Computed values

U$_4$Co$_4$GaAl (P4/m); DFT-r2SCAN (remark: metallic, and in good metals electrons carry most of the heat); Debye average elastic wave velocity (v$_m$) 1.81 km s⁻¹; highest acoustic velocity v$_{max}$ over all propagation directions 3.83 km s⁻¹; slowest speed of sound in any crystal direction 1.07 km s⁻¹; polycrystalline acoustic impedance 44.0 MRayl; Cahill minimum thermal conductivity κ$_{min}$ at 300 K 0.54 W/mK
Tb2ScGe2 (P4/mbm); DFT-r2SCAN; atomic volume 22.9 Å³ per atom